DFT results

[SOGGA] B₆P₂AsSb₃ [P3m1, trigonal], neutral antimony-site vacancy (VSb) (site 2 of 3), 48-atom supercell, referenced to the pure elements (remark: doubtful: it includes the strain energy of another functional's geometry): energy of formation = 4.67 eV
[optB88-vdW] La₃NiCu₃ [P1̄, triclinic], platinum dopant on a copper site (PtCu) (next to 2 Cu), 1 out of 12: N(E) within ~0.4 eV of EF = 0.785 states/eV per atom
[PET-OMat-S (machine-learned potential)] Y₃Pt₁₂Ga [P4/mmm, tetragonal], neutral platinum-site vacancy (VPt) (site 5 of 5), 32-atom supercell, referenced to the pure elements: energy of formation = 1.09 eV
[PET-OMat-S (machine-learned potential)] Li₃RhH₄ [Cmcm, orthorhombic], cobalt dopant on a rhodium site (CoRh), 1 out of 8: substitution energy = 1.12 eV
[r2SCAN+D3(BJ)-ATM+SOC] CdHg5Te6 [P3m1], neutral Hg-on-Te antisite (site 3 of 6), 36-atom cell, from the pure elements (remark: doubtful: it includes the strain energy of another functional's geometry): energy of formation = 1.78 eV
[HSE] SrH₂F₄ [Fddd, orthorhombic]: 50th-percentile optical transition energy = 19.64 eV
[r2SCAN+rVV10] V₂WSi₆ (001) [C222, orthorhombic], film thickness 6.4 Å: work function = 4.23 eV
[HSE06+D3(BJ)] YInSe₃ [P3m1, trigonal], freestanding sheet, thickness 1 layer (remark: doubtful: it includes the strain energy of another functional's geometry): formation energy per atom = -1.27 eV per atom